## Sr4CoCuAg2N2 (I4/mmm)
BEEF-vdW results
ΔHf: -0.4 eV atom⁻¹

## MoRuHg (I4mm)
PET-OMAD-S (machine-learned potential) results
ΔHf: 0.2 eV atom⁻¹

## Y2AgCu3 (P4mm)
mBEEF results
remark: doubtful: it includes the strain energy of another functional's geometry
ΔHf: -0.2 eV atom⁻¹

## MgHg2SeTe2 (P3m1)
DFT-r2SCAN results
ΔHf: -0.5 eV atom⁻¹

## HgGa2PbCl4 (C2/m)
PET-OMAD-S (machine-learned potential) results
ΔHf: -0.7 eV atom⁻¹

## InGa4P5 (I-4)
DFT-PBEsol results
ΔHf: -0.4 eV atom⁻¹

## Sr5CaSn2O2 (I4/mmm)
DFT (LDA) results
ΔHf: -1.7 eV atom⁻¹

## Na2BF5 (I41/amd)
DFT-r2SCAN results
ΔHf: -3.1 eV atom⁻¹

## W3MoRu2 (P4/mmm)
DFT-HSE06 results
ΔHf: 0.2 eV atom⁻¹

## MgZnSi2SbP3 (P1)
N12 results
ΔHf: -0.2 eV atom⁻¹

## Cs2MoOBr5 (I4mm)
DFT-HSE06 results
ΔHf: -1.5 eV atom⁻¹

## TiNbPtAl5 (Pmm2)
DFT-r2SCAN results
ΔHf: -0.6 eV atom⁻¹

## VMoO5 (P4/n)
DFT (LDA) results
remark: doubtful: it includes the strain energy of another functional's geometry
ΔHf: -2.4 eV atom⁻¹

## AuInPd2 (P4/mmm)
vdW-DF2 results
ΔHf: -0.3 eV atom⁻¹

## Hg2Zn2TeS3 (Cm)
DFT-PBEsol results
ΔHf: -0.4 eV atom⁻¹

## Ti3NbRu4 (P4/mmm)
DFT-PBEsol results
ΔHf: -0.6 eV atom⁻¹

## InGa2AlP4 (I-42m)
DFT-PBEsol results
ΔHf: -0.4 eV atom⁻¹

## Ti4Mo3Pt (Pmmm)
DFT (LDA) results
remark: doubtful: it includes the strain energy of another functional's geometry
ΔHf: -0.4 eV atom⁻¹

## ZrCoAs (F-43m)
DFT-HSE06 results
ΔHf: -0.9 eV atom⁻¹

## La2PSe (P4/mmm)
DFT-r2SCAN results
ΔHf: -2.1 eV atom⁻¹

## GaIn4As5 (Imm2)
DFT (LDA) results
remark: doubtful: it includes the strain energy of another functional's geometry
ΔHf: -0.2 eV atom⁻¹

## CaZrO3 (R-3)
MACE-MPA-0 (machine-learned potential) results
ΔHf: -3.4 eV atom⁻¹
expt.: CaZrO3 (Pnma): formation enthalpy = -1766.9 kJ/mol (298 K)

## Au3Si (P63/mmc)
MACE-MPA-0 (machine-learned potential) results
ΔHf: 0.2 eV atom⁻¹

## Sr3Se2Te (P-3m1)
DFT-r2SCAN results
ΔHf: -2.3 eV atom⁻¹

## NbW3 (Immm)
vdW-DF2 results
ΔHf: -0.1 eV atom⁻¹

## RbTlInNbTe4 (I222)
DFT-PBEsol results
ΔHf: -0.4 eV atom⁻¹

## Sc3Pt2Ga (P4/mmm)
DFT-r2SCAN results
ΔHf: -1.1 eV atom⁻¹

## YMoC2 (P63/mmc)
PET-MAD-S 1.6 (machine-learned potential) results
ΔHf: -0.3 eV atom⁻¹

## NiC2N2SeS (Cm)
optB86b-vdW results
remark: doubtful: it includes the strain energy of another functional's geometry
ΔHf: 0.2 eV atom⁻¹

## Cd2Hg2SeS3 (C2)
PET-MAD-S 1.6 (machine-learned potential) results
ΔHf: -0.5 eV atom⁻¹

## Nd2Ni2GeSi (P-6m2)
PET-OMat-S (machine-learned potential) results
ΔHf: -0.7 eV atom⁻¹

## InAl4Sb4As (Cm)
DFT-HSE06 results
ΔHf: -0.3 eV atom⁻¹